First-principles data

compound & space group & system & theory & remark & result \\
\hline
gas-phase ligand exchange MoO2Br2 + Al(N(CH3)2)3 → MoO2(N(CH3)2)Br + Al(N(CH3)2)2Br & - & - & r2SCAN-D4 on a saddle from the learned potential OrbMol-v2 & not checked against measurements; DFT didn't confirm this saddle & E$_{el}$(TS) − E$_{el}$(separated reactants) for singlet step 2 of 2 -102.6 kJ/mol \\
amorphous InGaZnO4 (cooled at 3 K/ps) & - & O atom (bonded to 2 In, 1 Ga and 1 Zn at 1.87 to 2.34 Å), defect-free, quenched sample 8 & r2SCAN with semicore states & such values missed their lab check; a learned potential made the glass & ¹⁷O NMR quadrupolar coupling parameter C_Q 2.30 MHz \\
decomposition of adsorbed CCCCC to adsorbed CCCC and adsorbed atomic carbon on Si-terminated NiSi$_{2}$(111) & - & - & optB88-vdW//rev-vdW-DF2 & not checked against measurements; the surface itself rearranges & ΔE$_{rxn}$ (species adsorbed separately) 1.09 eV \\
α-quartz SiO$_{2}$ & P3$_{2}$21 & pair made of O-site F and Si-site Mg ($\mathrm{F_{O}}$–$\mathrm{Mg_{Si}}$), charge -1, atom: O with 1 Si at 1.56 Å and 1 Mg at 1.86 Å, 1.9 Å from the defect & HSE06 ΔSCF on r2SCAN geometries & such values missed their lab check & O 1s core-level shift relative to the perfect crystal -3.32 eV \\